Task: estimate the r²SCAN result for Ta3Pb in I-42m.
Answer: cell volume per atom 20.0 Å^3/atom

Task: estimate the PBEsol result for Sr3MgFe2O9 in P3m1.
Answer: cell volume per atom 11.2 Å^3/atom